Simulation summary

Compound	Space group	Theory	Remark	Result
MgCd4Se5	R3m	mTASK	-	hole effective mass (harmonic mean over directions) 0.440 m₀
SrMgO2	R-3m	DFT-r2SCAN	without LO-TO splitting	highest optical phonon frequency at Γ 502 cm-1